Computed values

Within DFT-r2SCAN, an O atom (bonded to 1 In, 1 Ga and 2 Zn; 3.32 Å from the defect) at interstitial H (charge -1; as a hydroxyl; nearest metals Zn at 2.3 Å, Zn at 2.6 Å, Zn at 2.6 Å, In at 2.7 Å and Zn at 2.9 Å) in amorphous InGaZnO4 generated with a cooling rate of 3 K/ps (remark: such values missed their lab check; a learned potential made the glass; metals trap two of the electrons, and in HSE06 such forms are almost never as stable as charge +1; includes a lasting rearrangement of the glass) is found to have a C_Q (e²qQ/h) of ¹⁷O of 2.50 MHz and an electric field gradient asymmetry parameter of 0.86.
Within DFT-r2SCAN, an O atom (bonded to 3 Zn; to 4 Zn without the defect; 3.40 Å from the defect) at interstitial H (charge +1; as a hydroxyl; nearest metals Zn at 2.2 Å, Zn at 2.4 Å, Zn at 2.5 Å, Ga at 2.5 Å and In at 2.7 Å) in non-crystalline In–Ga–Zn oxide with [In]:[Ga]:[Zn] = 1:1:2 (remark: such values missed their lab check; a learned potential made the glass) is found to have a C_Q (e²qQ/h) of ¹⁷O of 3.00 MHz and an electric field gradient asymmetry parameter of 0.81.
Within HSE06 on r2SCAN geometries, an O atom (bonded to 4 Zn; 2.38 Å from the defect) at interstitial H (charge -1; as H on metal; nearest metals Zn at 1.6 Å, Zn at 1.7 Å, Zn at 2.7 Å, Zn at 2.7 Å and Zn at 2.8 Å) in amorphous InZnO_x (In/Zn = 1/5) (remark: such values missed their lab check; a learned potential made the glass; usually not the lowest form at this charge) is found to have a C_Q (e²qQ/h) of ¹⁷O of -1.74 MHz.
An O atom (bonded to 1 In, 1 Ga and 2 Zn at 1.82 to 2.32 Å) in non-crystalline In–Ga–Zn oxide with [In]:[Ga]:[Zn] = 1:3:2 (defect-free, melt-quenched sample 4) was studied in DFT-r2SCAN (remark: such values missed their lab check; a learned potential made the glass; the sign means little, as η is near 1), where its C_Q (e²qQ/h) of ¹⁷O equals 3.09 MHz and its electric field gradient asymmetry parameter equals 0.93.
An O atom (bonded to 3 Ga at 1.80 to 2.05 Å) in amorphous In-Ga-Zn oxide (In:Ga:Zn = 1:4:1) (defect-free, quenched sample 2) was studied in DFT-r2SCAN (remark: such values missed their lab check; a learned potential made the glass), where its C_Q (e²qQ/h) of ¹⁷O equals 4.99 MHz and its electric field gradient asymmetry parameter equals 0.46.
An O atom (of a hydroxyl; neighbours In at 2.23 Å (which has 5 O), In at 2.26 Å (6 O), In at 2.31 Å (5 O); H at 0.995 Å; 1.0 Å from the defect) at interstitial H (charge +1; as a hydroxyl; nearest metals In at 2.6 Å, In at 2.6 Å, In at 2.7 Å, Ga at 2.8 Å and In at 3.0 Å) in non-crystalline In–Ga–Zn oxide with [In]:[Ga]:[Zn] = 4:2:3 was studied in DFT-r2SCAN (remark: such values missed their lab check; a learned potential made the glass), where its C_Q (e²qQ/h) of ¹⁷O equals -4.43 MHz and its electric field gradient asymmetry parameter equals 0.32.
An O atom (bonded to 1 In and 4 Zn; 3.93 Å from the defect) at an O vacancy (charge 0; the missing O was bonded to 1 In and 3 Zn; nearest metals Zn at 1.8 Å, Zn at 1.8 Å, Zn at 1.8 Å, In at 2.2 Å and Zn at 3.1 Å) in amorphous InZnO_x (In/Zn = 1/3) was studied in LAK on r2SCAN geometries (remark: such values missed their lab check; a learned potential made the glass; includes a lasting rearrangement of the glass), where its C_Q (e²qQ/h) of ¹⁷O equals 1.71 MHz.
An O atom (bonded to 4 In; 3.41 Å from the defect) at an O vacancy (charge +2; the missing O was bonded to 3 In; nearest metals In at 2.2 Å, In at 2.6 Å, In at 2.7 Å, In at 3.4 Å and In at 3.7 Å) in amorphous In2O3 was studied in HSE06 on r2SCAN geometries (remark: such values missed their lab check; a learned potential made the glass; includes a lasting rearrangement of the glass), where its C_Q (e²qQ/h) of ¹⁷O equals -2.02 MHz.
An O atom (bonded to 3 Ga; 2.48 Å from the defect) at an O vacancy (charge +2; the missing O was bonded to 2 Ga; nearest metals Ga at 2.4 Å, Ga at 2.7 Å, Ga at 3.0 Å, Ga at 3.3 Å and Ga at 3.5 Å) in amorphous Ga2O3 was studied in LAK on r2SCAN geometries (remark: such values missed their lab check; a learned potential made the glass), where its C_Q (e²qQ/h) of ¹⁷O equals 4.43 MHz.
Within LAK on r2SCAN geometries, an O atom (bonded to 2 In and 2 Zn; 2.39 Å from the defect) at an O vacancy (charge 0; the missing O was bonded to 2 In, 1 Ga and 1 Zn; nearest metals Zn at 1.4 Å, In at 2.3 Å, In at 2.4 Å, Ga at 2.4 Å and Zn at 3.5 Å) in non-crystalline In–Ga–Zn oxide with [In]:[Ga]:[Zn] = 2:1:1 (remark: such values missed their lab check; a learned potential made the glass; it may ionize in a larger cell) is found to have a C_Q (e²qQ/h) of ¹⁷O of -2.22 MHz.
An O atom (bonded to 1 In, 1 Ga and 2 Zn at 1.88 to 2.38 Å) in amorphous In-Ga-Zn oxide (In:Ga:Zn = 3:1:2) (defect-free, quenched sample 7) was studied in DFT-r2SCAN (remark: such values missed their lab check; a learned potential made the glass), where its C_Q (e²qQ/h) of ¹⁷O equals 2.67 MHz and its electric field gradient asymmetry parameter equals 0.78.
An O atom (bonded to 3 In and 1 Ga; 2.74 Å from the defect) at an O vacancy holding one H (charge -1; as H on metal; the missing O was bonded to 3 In and 1 Ga; nearest metals In at 2.0 Å, Ga at 2.1 Å, In at 2.5 Å, In at 3.3 Å and In at 3.6 Å) in amorphous InGaO_x (In/Ga = 3/1) was studied in HSE06 on r2SCAN geometries (remark: such values missed their lab check; a learned potential made the glass; it may ionize in a larger cell; metals trap two of the electrons, and in HSE06 such forms are almost never as stable as charge +1; includes a lasting rearrangement of the glass), where its C_Q (e²qQ/h) of ¹⁷O equals 1.94 MHz.
An O atom (bonded to 1 In and 2 Ga; 3.96 Å from the defect) at interstitial H (charge -1; as a hydroxyl; nearest metals Ga at 2.3 Å, Ga at 2.5 Å, In at 2.7 Å, Ga at 2.9 Å and In at 3.1 Å) in amorphous In-Ga oxide (In:Ga = 1:2) was studied in LAK on r2SCAN geometries (remark: such values missed their lab check; a learned potential made the glass; metals trap two of the electrons, and in HSE06 such forms are almost never as stable as charge +1), where its C_Q (e²qQ/h) of ¹⁷O equals 5.28 MHz.
An O atom (bonded to 3 Ga and 1 Zn; to 3 Ga without the defect; 2.80 Å from the defect) at interstitial H (charge -1; as H on metal; nearest metals Ga at 1.6 Å, Zn at 1.8 Å, Zn at 2.8 Å, Ga at 2.9 Å and Ga at 2.9 Å) in amorphous Ga-Zn oxide (Ga:Zn = 1:2) was studied in LAK on r2SCAN geometries (remark: such values missed their lab check; a learned potential made the glass; usually not the lowest form at this charge), where its C_Q (e²qQ/h) of ¹⁷O equals 2.58 MHz.
An O atom (bonded to 1 In, 1 Ga and 2 Zn; 2.74 Å from the defect) at an O vacancy holding one H (charge +1; as H on metal; the missing O was bonded to 2 In and 2 Zn; nearest metals Zn at 1.9 Å, In at 2.0 Å, In at 2.2 Å, Zn at 2.4 Å and Zn at 3.0 Å) in non-crystalline In–Ga–Zn oxide with [In]:[Ga]:[Zn] = 5:1:6 was studied in DFT-r2SCAN (remark: such values missed their lab check; a learned potential made the glass; the sign means little, as η is near 1), where its C_Q (e²qQ/h) of ¹⁷O equals -2.40 MHz and its electric field gradient asymmetry parameter equals 0.97.
An O atom (bonded to 1 Ga and 3 Zn; 3.84 Å from the defect) at an O vacancy (charge 0; the missing O was bonded to 4 Zn; nearest metals Zn at 1.5 Å, Zn at 1.8 Å, Zn at 1.9 Å, Zn at 3.2 Å and Zn at 3.3 Å) in non-crystalline In–Ga–Zn oxide with [In]:[Ga]:[Zn] = 1:1:4 was studied in DFT-r2SCAN (remark: such values missed their lab check; a learned potential made the glass), where its C_Q (e²qQ/h) of ¹⁷O equals -2.62 MHz and its electric field gradient asymmetry parameter equals 0.65.